First-principles data

formula	symmetry	case	method	result
monoclinic Hf4NiGe4	C2/m, #12	Hf-site W (W_Hf) (14-fold site), 1 out of 12	SG4	average DOS within approximately ±0.4 eV of the Fermi level 0.423 states/eV per atom
orthorhombic Lu5Ga3O	Fmmm, #69	neutral missing Ga atom (v_Ga) (9-fold site), 36-atom host supercell	HISS	average DOS within approximately ±0.4 eV of the Fermi level 0.351 states/eV per atom
molybdenum	-	Sr substitutional (Sr_Mo), 6.25% Sr doping	HSE06 hybrid DFT	average DOS within approximately ±0.4 eV of the Fermi level 0.503 states/eV per atom
tetragonal ZrNi2Si2	I4/mmm, #139	Zr-site W (W_Zr), 1 out of 5	HSE06 hybrid DFT	average DOS within approximately ±0.4 eV of the Fermi level 0.358 states/eV per atom
rhombohedral La2AsTe	R3m, #160	Te-site I (I_Te), 1 out of 13	HSE06 hybrid DFT	average DOS within approximately ±0.4 eV of the Fermi level 0.446 states/eV per atom
monoclinic TaMoSe4	C2/m, #12	-	r2SCAN+D3(BJ)	average DOS within approximately ±0.4 eV of the Fermi level 0.492 states/eV per atom
tetragonal ZrRuPdGa	I-4m2, #119	-	HSE06 hybrid DFT	average DOS within approximately ±0.4 eV of the Fermi level 0.244 states/eV per atom
hexagonal WRh3	P63/mmc, #194	W-site Ta (Ta_W), 1 out of 6	r2SCAN+rVV10	average DOS within approximately ±0.4 eV of the Fermi level 0.648 states/eV per atom
ZrTiIr	C2/m	-	HSE06 hybrid DFT	average DOS within approximately ±0.4 eV of the Fermi level 0.549 states/eV per atom
L12 MgPt3	-	neutral missing Pt atom (v_Pt), 32-atom host supercell	DFT (PBEsol)	average DOS within approximately ±0.4 eV of the Fermi level 0.769 states/eV per atom
Heusler FeCo2Ge	Fm-3m	-	r2SCAN+rVV10	average DOS within approximately ±0.4 eV of the Fermi level 0.237 states/eV per atom; largest local magnetic moment (spin contribution) 3.142 μB
tetragonal MgRuFeP2	I-4m2, #119	neutral missing Ru atom (v_Ru), 25-atom host supercell	LAK	average DOS within approximately ±0.4 eV of the Fermi level 0.506 states/eV per atom